{"compound": "Fe7GaN2", "space_group": "Fm-3m", "system": "neutral Fe vacancy (12-fold site), 40-atom cell, from the pure elements", "method": "r2SCAN meta-GGA", "ΔEf [eV]": 1.05}
{"compound": "Co4Fe3", "system": "(001) slab, parent-cubic {100} orientation, thickness of about 10 Å, with replacement of the outermost cobalt by palladium", "method": "HSE06 hybrid DFT", "work function Φ [eV]": 4.84}
{"compound": "BRh6Zn5", "space_group": "Immm, #71", "system": "(001) slab, d_slab = 6.1 Å", "method": "AM05", "remark": "doubtful: it includes the strain energy of another functional's geometry", "surface energy per unit area [J m⁻²]": 2.10}
{"compound": "Sn4Si4CGe7", "space_group": "Cm", "method": "HSE06 hybrid DFT", "enthalpy of formation [eV atom⁻¹]": 0.22}
{"compound": "Ba3O9W2", "space_group": "R-3c, #167", "system": "tellurium-on-tungsten substitution, 1 out of 4", "method": "DD-RSH-CAM", "theoretical largest Eg near the Fermi energy [eV]": 6.556, "theoretical highest occupied to lowest unoccupied eigenvalue gap [eV]": 6.556}
{"compound": "Hf2VC3", "space_group": "I4/mmm", "system": "(110) surface, 9.0 Å film", "method": "r2SCAN+SOC", "D(E) averaged from about 0.2 eV below to about 0.2 eV above EF [states/eV per atom]": 0.281}
{"compound": "Hg2SiS4", "space_group": "I-4", "system": "neutral S vacancy, 35-atom cell, from the pure elements", "method": "HSE06 hybrid DFT", "remark": "doubtful: it includes the strain energy of another functional's geometry", "ΔEf [eV]": 1.71}
{"compound": "ordered LaGa0.5Al2.5", "space_group": "Amm2, #38", "method": "DFT (PBEsol)", "average volume per atom [A^3/atom]": 21.5}
{"compound": "SbSc2", "system": "(101) slab, thickness ≈ 7 Å", "method": "r2SCAN meta-GGA", "theoretical Eg [eV]": 0.00}
{"compound": "AgF3", "space_group": "Im-3, #204", "method": "HSE06 hybrid DFT", "D(E) averaged from about 0.4 eV below to about 0.4 eV above EF [states/eV per atom]": 0.197}
{"compound": "AgF6Re", "space_group": "R-3, #148", "system": "neutral silver self-interstitial, cell size N_atoms = 32", "method": "DFT (PBEsol)", "maximum site-projected spin moment [Bohr magnetons]": 1.256}
{"compound": "AlSeTe5Zn5", "space_group": "P1, #1", "system": "pair in the close arrangement", "method": "OFR2", "remark": "doubtful: it includes the strain energy of another functional's geometry", "pair binding energy (negative = bound) [eV]": -1.029}
{"compound": "Engel's salt (KMgH9C2O10)", "system": "neutral hydrogen vacancy defect (site 4 of 5), cell size N_atoms = 46", "method": "DD-RSH-CAM", "remark": "doubtful", "theoretical largest Eg near the Fermi energy [eV]": 7.277}
{"compound": "In3Ti4", "space_group": "P6_3/m, #176", "system": "(0001) slab, d_slab = 11.8 Å", "method": "DFT (PBEsol)", "D(E) averaged from about 0.2 eV below to about 0.2 eV above EF [states/eV per atom]": 1.329}
{"compound": "Y3SnC", "space_group": "Pm-3m", "system": "In substituting for Sn, 1 in 8", "method": "HSE06 hybrid DFT", "D(E) averaged from about 0.4 eV below to about 0.4 eV above EF [states/eV per atom]": 0.368}
{"compound": "CaCdI4", "space_group": "C2/m, #12", "system": "atomically thin sheet, layer count 2", "method": "TASK", "ionization potential (IP) [eV]": 7.08}
{"compound": "Al8As5Ga2P4Sb", "space_group": "C2, #5", "method": "MACE-MPA-0 (machine-learned potential)", "energy relative to the composition-weighted average of GaAl4P2As3 and GaAl4P2Sb3 in their Imm2 forms [meV atom⁻¹]": 7.186}
{"compound": "Nb4N5", "space_group": "I4/m", "method": "MS-B86bl", "D(E) averaged from about 0.4 eV below to about 0.4 eV above EF [states/eV per atom]": 0.233}
{"compound": "K3Mn2O8", "space_group": "R-3m, #166", "system": "neutral manganese vacancy defect, 26-atom simulation cell, with respect to the elemental phases", "method": "r2SCAN meta-GGA", "remark": "doubtful", "ΔEf [eV]": 12.93}
{"compound": "S2Se2SnZr", "space_group": "Pmn2_1, #31", "system": "atomically thin sheet, layer number N = 1", "method": "DFT-LDA", "E_vac − E_CBM [eV]": 6.28}
{"compound": "MgRh3V2", "space_group": "P4/mmm, #123", "system": "(101) slab, d_slab = 10.9 Å", "method": "HSE12", "theoretical Eg [eV]": 0.00}
{"compound": "Mn2O6SnZn", "space_group": "R3, #146", "system": "neutral manganese vacancy defect (site 1 of 2), cell size N_atoms = 40", "method": "HSE06 hybrid DFT", "remark": "doubtful", "theoretical largest Eg near the Fermi energy [eV]": 0.426}
{"compound": "B2W3", "space_group": "P4/mbm, #127", "method": "DFT (PBEsol)", "c33 [GPa]": 553.0, "c44 [GPa]": 231.0, "isotropic Poisson ratio (VRH)": 0.269, "longitudinal sound velocity vl (polycrystalline) [km/s]": 6.013, "polycrystalline transverse sound velocity [km/s]": 3.379, "θD from elastic constants [K]": 497.9}
{"compound": "CoGeMn", "space_group": "P6_3/mmc, #194", "system": "ruthenium-on-cobalt substitution, 1 out of 12", "method": "MACE-MPA-0 (machine-learned potential)", "energy of substitution [eV]": 0.40}
{"compound": "Ra2LuSbO6", "space_group": "Fm-3m", "method": "SOGGA", "remark": "doubtful: it includes the strain energy of another functional's geometry", "enthalpy of formation [eV atom⁻¹]": -2.69}
{"compound": "AuBi2Mg6", "space_group": "P-62m, #189", "system": "(10-10) slab, d_slab = 13.2 Å", "method": "HSE06 hybrid DFT", "D(E) averaged from about 0.2 eV below to about 0.2 eV above EF [states/eV per atom]": 0.114}
{"compound": "CrMo2N2Ta", "space_group": "P4mm, #99", "system": "neutral chromium vacancy defect, 24-atom simulation cell, with respect to the elemental phases", "method": "OFR2", "remark": "doubtful: it includes the strain energy of another functional's geometry", "ΔEf [eV]": 1.03}
{"compound": "Cr2Se3", "space_group": "P-31c, #163", "system": "titanium-on-chromium substitution (site 2 of 3), 1 out of 16", "method": "r2SCAN meta-GGA", "energy of substitution [eV]": -1.36}
{"compound": "FeSi-type AlPd", "system": "gold-on-palladium substitution, 1 out of 16", "method": "DFT-LDA", "remark": "doubtful: it includes the strain energy of another functional's geometry", "energy of substitution [eV]": 0.67}
{"compound": "Co2InNb2", "space_group": "P4/mbm, #127", "system": "(101) slab, d_slab = 8.4 Å", "method": "BLYP", "work function Φ [eV]": 3.26}
{"compound": "BiCd2O6Y", "space_group": "R3, #146", "system": "neutral hydrogen interstitial defect, 30-atom simulation cell, with respect to the elemental phases", "method": "HSE06 hybrid DFT", "remark": "doubtful: it includes the strain energy of another functional's geometry", "ΔEf [eV]": -0.30}
{"compound": "F6Na2Sn", "space_group": "P-31m, #162", "method": "HSE06 hybrid DFT", "theoretical largest Eg near the Fermi energy [eV]": 7.724, "theoretical highest occupied to lowest unoccupied eigenvalue gap [eV]": 7.724}